Compound; System; Functional; Remark; Result
B1-phase AlN with Zn occupying 25% and Ti occupying 25% of cation sites; stress-free, Al24Zn12Ti12N48 SQS supercell, one configuration; HSE06 on r2SCAN+rVV10 geometries; the same calculation in r2SCAN+rVV10 missed its lab check; relative energy with respect to the wurtzite phase 232.6 meV per formula unit
the aqueous cleavage of the P-O bond of [PH(O)2-OPH(O)2]²⁻ by water; 3 further explicit waters, in pure water, associative path; LC-ωPBE-D3(BJ)/SMD//B3LYP-D4; "this method missed its lab check; the change with temperature is unreliable; continuum solvation is poor at so high a charge"; "log10 of the pseudo-first-order Eyring rate constant per bond in s⁻¹ at 80 °C in pure water -6.9; log10 of the pseudo-first-order Eyring rate constant per bond in s⁻¹ at 160 °C in pure water -4.7"